Simulation summary

AgCuHgGeTe4(213) slab [I-4] by r2SCAN+rVV10 → surface formation energy 0.46 J/m²
La5Si3O [I4/mcm], (112) surface by r²SCAN → surface formation energy 0.86 J/m²
Sr2Ca3Bi4 [P21/c] by r2SCAN+rVV10 → formation energy from the elements -1.08 eV/atom
AlTa4Te8(210) slab [F-43m] by r²SCAN → surface formation energy 0.40 J/m²
Ti4SiC2(130) slab [Cmcm] by r²SCAN → WF 4.15 eV
Na3Ag4Sb4 [Immm] by r2SCAN+rVV10 → formation energy from the elements -0.21 eV/atom
Sr3Mg7Ga4 [C2/m] by anisotropic Eliashberg theory in r2SCAN → superconducting transition temperature from anisotropic Eliashberg theory with the r2SCAN functional 0.2 K
Cu2CoO3 [Pmmn] by r²SCAN → shear modulus μ 48 GPa, Young's modulus 126 GPa
MnIn2F6 [P-1] by Boltzmann equation in r2SCAN+U (remark: without scattering by spins) → lattice thermal conductivity anisotropy κ_max/κ_min at 300 K (r2SCAN+U) 1.6, r2SCAN+U phonon thermal conductivity at 300 K in the direction of poorest heat conduction 1.34 W/m-K, Tr(κ_ph)/3 at 300 K from the phonon Boltzmann equation at the r2SCAN+U level 1.78 W/m-K
Li2MgSi [P-43m] by Boltzmann equation in the hybrid HSE06 → off-diagonal fraction κ_OD/κ_L at 300 K from phonon Boltzmann transport at the HSE06 level 23.12 %, HSE06 Boltzmann-transport lattice thermal conductivity anisotropy (highest/lowest direction) at 300 K 1.00, smallest principal value of the HSE06 BTE lattice thermal conductivity tensor at 300 K 3.38 W/m-K, phonon ⟨Γ/ω⟩ at 300 K (HSE06, BTE) 4.38 %, directionally averaged HSE06 κ_L at 300 K 3.4 W/m-K
alpha-BaSn(PO4)2 by r²SCAN → theoretical density 4.34 g/cm³, ΔE vs. competing phases -29 meV atom⁻¹, energy of cohesion 5.49 eV/atom; vs experiment: density = 4.369 g/cm³ (single crystal, 298 K, X-ray density, single-crystal X-ray diffraction)
half-Heusler YNiBi [F-43m] by r²SCAN → shear modulus μ 55 GPa, Young's modulus 136 GPa
WNi2(110) slab [Immm], without spin polarization by r²SCAN → WF 5.08 eV
Sn4As3 [R-3m] by r2SCAN+rVV10, with independent particles → k_film(248 nm) 2.04, index of refraction of the film at 248 nm 0.98
Ca6N3I2Cl [P-3m1], temperature: 300, grain: 20, mass of: Cl, mass: 79.9 by Boltzmann equation in r2SCAN, with Cl's mass set to 79.9 → coherence fraction κ_C/(κ_P + κ_C) at 300 K from r2SCAN BTE calculations with one element's mass modified 4.68 %, four-phonon scattering fraction for heat-carrying modes at 300 K from the Boltzmann transport equation with r2SCAN and an altered atomic mass for one element 7.7 %, mean free path above which phonons carry half of the heat at 300 K (Boltzmann transport equation, r²SCAN, altered mass for one element) 12.1 nm, r2SCAN phonon thermal conductivity in the a direction at 300 K from Boltzmann transport theory with one element's mass artificially altered 4.78 W/m-K, phonon thermal conductivity along the b axis at T = 300 K from r²SCAN Boltzmann transport calculations with the mass of one atomic species modified 4.78 W/m-K, c-axis lattice thermal conductivity at 300 K from the Boltzmann transport equation in r2SCAN with the atomic mass of one element altered 2.14 W/m-K
BaHg [Pm-3m] by the Boltzmann equation for a metal (on r2SCAN's electron-phonon coupling, with PBEsol's spin-orbit correction) → electronic mean free path ℓ at T = 300 K from r²SCAN, with any spin–orbit coupling correction included 6.3 nm, ρ_ph(300 K) from r2SCAN with any SOC correction 27.37 uOhm cm, electrical resistivity of a square nanowire 8 nm wide at 300 K (r2SCAN, with any SOC correction) 38.9 uOhm cm, Drude momentum relaxation time of electrons at 300 K in r2SCAN, with any spin-orbit coupling correction included 8.7 fs, ρ_max/ρ_min over crystal directions 1.00, lowest principal resistivity ρ_min at 300 K (phonon scattering only) 27.37 uOhm cm
Chevrel phase CaMo6S8 by r2SCAN+rVV10 → current spin polarization P (majority minus minority) 0.00 %, rms group velocity of electrons at the Fermi energy 1.69 10⁵ m/s, minimum plasma frequency over all directions 1.55 eV, ρλ product 35.0 10⁻¹⁶ Ω m², ρλ along the best axis 29.4 10⁻¹⁶ Ω m², ρλ along the worst axis 38.7 10⁻¹⁶ Ω m²
SrPt2As2 [P21/c] by r²SCAN → shear modulus μ 32 GPa, Young's modulus 87 GPa
Rb2SnAs2 [Ibam] by Boltzmann equation in r2SCAN → Wigner coherence term as a fraction of the total lattice thermal conductivity at 300 K (r2SCAN, Boltzmann transport) 12.97 %, max-to-min anisotropy ratio of the phonon thermal conductivity at 300 K from r²SCAN BTE calculations 2.55, minimum over directions of the lattice thermal conductivity κ_l at 300 K from r2SCAN Boltzmann transport 0.49 W/m-K, average relative linewidth ⟨Γ/ω⟩ at 300 K from the r2SCAN phonon Boltzmann equation 4.06 %, r²SCAN-calculated mean κ_ph at 300 K 0.775 W/m-K
zinc-blende aluminium arsenide [F-43m] by HSEsol → total magnetic moment per atom 0.00 Bohr magnetons per atom
Ag2GaBSe4 [I-4] by an optimally tuned hybrid (PBE-based, with a spin-orbit correction) → computed energy difference ΔE_g between the smallest direct and fundamental band gaps using the optimally tuned (OT) hybrid 0.01 eV
Mg2ZnAs2 [P3m1] by r²SCAN → incompressibility 63 GPa
ordered Hf0.5Zr0.5O2 [P21] by r²SCAN → ion-clamped dielectric constant 4.87, min ω_opt(Γ) 123 cm-1, highest zone-centre vibrational frequency including the LO shift 790 cm-1, mean polar phonon frequency 230 cm-1
TiMoN2(10-13) slab [P63/mmc] by r²SCAN → WF 3.60 eV